crystal; symmetry; system; theory; result
GaAl3P4; P-43m; interstitial Cu, an ordered alloy; r²SCAN; Q_Bader(Cu), q = +1 0.24 e
Ga3AlP4; P-43m; Cu incorporated on the Al sublattice (Cu_Al), ordered alloy; r²SCAN; "Q_Bader(Cu), q = +1 0.39 e; Q_Bader(Cu), q = -2 0.26 e"